Simulation summary

DFT-HSE06 gives a defect pair of fluorine on the oxygen site and arsenic on the silicon site in alpha-quartz SiO₂ (charge +1, spin 1/2, about C1 symmetry, nucleus: F with 1 Si at 1.58 Å, part of the defect, 2.97 Å from the atom with the most spin) (remark: this charge is never the stable one; in a test radical the isotropic part was over 25% off the all-electron value) a principal value of A(¹⁹F) with the smallest magnitude of 7.05 MHz, a ¹⁹F principal hyperfine coupling constant (intermediate in magnitude) of 7.08 MHz, a ¹⁹F principal hyperfine coupling constant (largest in magnitude) of 14.3 MHz and a core-electron contribution A1c to the ¹⁹F Fermi contact term of -0.52 MHz. PBEsol ΔSCF on r²SCAN+rVV10 geometries predicts that a surface O atom (bonded to H and Hf, and to Ga of the adsorbate; donating an H bond to O; 1.3 Å below the adsorbate-free surface's top heavy atom) beside intact adsorbed GaEt3 on amorphous HfO₂ bearing 6.7 OH groups per square nanometer (surface concentration Γ = 0.84 nm⁻²) (remark: its lab check passed, but had no case like this; one small patch, and a learned potential made the glass) has an O 1s core-electron binding energy (CEBE) from the adsorbate-free substrate's vacuum level on a scale anchored to one measured line of 535.62 eV and an O 1s chemical shift referenced to the substrate's own O 1s line of 1.11 eV. r²SCAN on r²SCAN+rVV10 geometries gives an O atom (bonded to C, and to Ga of the surface) of intact adsorbed acetic acid on amorphous InGaZnO₄ bearing 6.9 OH groups per square nanometer (surface concentration Γ = 0.86 nm⁻²) (remark: one small patch, and a learned potential made the glass; the surface is metastable, as it has a lower form) a ground-state q_Bader(O) of -1.27 e, an O Bader charge (core-hole state, incl. hole charge) of -0.73 e and a number of electrons gained by the adsorbate on core-hole formation from Bader analysis, which overestimates the charge transfer of 0.19. PBE0-D3(BJ)//ωB97X-D3(BJ) gives the gas-phase dissociative electron attachment e⁻ + In(OAc)2 → In(OAc)⁻ + OAc (remark: not checked against measurements) a reaction threshold energy from thermochemistry at 0 K of 1.70 eV. scalar-relativistic CCSD(T) gives an isolated pair of neutral Cd and Lu atoms (lowest electronic state found, relative to the separate atoms) (remark: not checked against measurements) a potential energy of interaction with the atoms 2.6 Å apart of 0.196 eV and a potential energy of interaction with the atoms 2.8 Å apart of -0.155 eV. r²SCAN+rVV10 predicts that the band of the bend of GeH bonded to Ge and two Si (2 modes per cell) at the reacting site after the step NH3(g) → NH2* + H* (at the two atoms of one dimer (bare Ge and bare Ge)) on otherwise H-terminated Si(001)-2×1 (lateral cell size 2.4 nm²) (remark: the product may have lower forms) has a min. harmonic freq. in the band of 542 1/cm, a highest harmonic frequency in the band of 573 1/cm, a harmonic frequency (E ⊥ surface) of 542 1/cm and an infrared absorption wavenumber (harmonic approx., in-plane field) of 563 1/cm. RPBE ΔSCF on r²SCAN+rVV10 geometries gives an O atom (bonded to H and C, and to Rh of the surface; donating an H bond to O) of intact adsorbed hexafluoroacetylacetone (enol) on adsorbate-free Rh(111) (surface concentration Γ = 1.01 nm⁻²) (remark: its lab check passed, but had no case like this) an O 1s BE (vs. EF, one-point calibration to experiment) of 532.29 eV. r²SCAN on HSE06 geometries predicts that a defect pair of hydrogen in an interstitial position and carbon on the oxygen site in corundum (Al₂O₃) (0 charge state, S = 1/2, symmetry close to C1) has a N↑ − N↓ summed over all Al atoms of 0.09 electrons, a N↑ − N↓ summed over all C atoms of 0.66 electrons, a N↑ − N↓ summed over all H atoms of 0.06 electrons and a N↑ − N↓ summed over all O atoms of 0.20 electrons. PBEsol ΔSCF on r²SCAN+rVV10 geometries predicts that a Si atom (in C3H9Si; bonded to 3 C, and to O of the surface) of the adsorbed product of the step SiMe3(NMe2) → SiMe3* + NMe2* on bare β-Ga2O3(010) (coverage 0.73 per nm²) (remark: not checked against measurements; the surface is metastable, as it has a lower form; the product may have lower forms) has a Si 2p3/2 BE shift relative to gas-phase TMSDMA (Si bonded to N and 3 C) of 0.96 eV. transition-state theory on optB88-vdW//r²SCAN+rVV10 gives tetrakis(ethylmethylamido)hafnium adsorbed on a full inhibitor layer of butanethiol (bound by BuSH → C4H9S* + ½ H2; 5.7 per nm²) on bare Ru(0001) (1.57 nm² cell, gas at 10 Pa) (remark: not checked against measurements; with estimated vibrations) a log10 of the fractional coverage of physisorbed or chemisorbed intact molecules in equilibrium with the gas at 250 °C, not counting reactions of -8.7. harmonic transition-state theory on rev-vdW-DF2 predicts that Mo(C₆H₆)* dissociation into Mo* and C₆H₆* on O-precovered Mo(110) (10.7 O/nm²) (simulation cell of 1.12 nm² in the surface plane) (remark: this method missed its lab check on clean surfaces' barriers; the layer rearranges into a higher form than its reference, and a lower one may exist; the layer has a lower arrangement that the search missed; only an estimate, as no saddle converged) has a common logarithm of the rate constant of the back reaction in s⁻¹ per site, at 300 °C and unit coverages of 2.1. r²SCAN + T-matrix and Boltzmann transport gives germanium on the magnesium site in MgO (neutral, defect concentration 1 × 10²⁰ cm⁻³) (remark: this method missed its lab check) a κph at 300 K for a 20 nm phonon-boundary scattering length of 16.5 W/m-K, a κph at 300 K for a 100 nm phonon-boundary scattering length of 25.1 W/m-K and a κph at 300 K for a 1000 nm phonon-boundary scattering length of 33.1 W/m-K.